DFT results

| Crystal | System | Theory | Remark | C_Q (e²qQ/h) of ¹⁷O [MHz] | η (EFG) |
|---|---|---|---|---|---|
| a-InGaZnO4 (low density, 4.75 g/cc) | O atom (of a hydroxyl; neighbours Ga at 1.88 Å (which has 3 O), In at 2.21 Å (6 O); H at 0.964 Å; 0.96 Å from the defect) at an O vacancy holding two H (charge +2; as one H on metal and a hydroxyl; the missing O was bonded to 1 In, 1 Ga and 1 Zn; nearest metals Ga at 1.8 Å, In at 2.1 Å, Zn at 2.6 Å, Ga at 3.1 Å and Zn at 3.8 Å) | DFT (r2SCAN) | such values missed their lab check; a learned potential made the glass; the sign means little, as η is near 1 | 7.45 | 0.92 |